Calculated properties

triclinic CsPbMnCl6 (P1) was studied in r2SCAN+U+rVV10, where its Cs 5p PDOS per atom integrated over occupied states equals 6.0, its centre of gravity of the occupied Cs 5p states with respect to the top of the valence band equals -6.25 eV, its Pb 6s PDOS per atom integrated over occupied states equals 1.9, its centre of gravity of the occupied Pb 6s states with respect to the top of the valence band equals -6.39 eV, its Pb 6p PDOS per atom integrated over occupied states equals 1.2 and its Mn 3d PDOS per atom integrated over occupied states equals 5.1.